compound & symmetry & theory & remark & result \\
\hline
orthorhombic Cs2Ca2H2Cl3F & #69 & HISS & - & reciprocal of the direction-averaged inverse hole effective mass 1.064 m₀; Voigt–Reuss–Hill shear modulus 18.14 GPa; Young's modulus E in the Hill approximation 45.12 GPa; highest Gamma-point phonon wavenumber of the calculated cell 1107 cm^-1; ν (Hill average) 0.243; vL (polycrystal) 4.157 km/s \\
Ba3Sr2Ca & Cmmm & optB88-vdW & doubtful: it includes the strain energy of another functional's geometry & enthalpy of formation 0.02 eV atom⁻¹ \\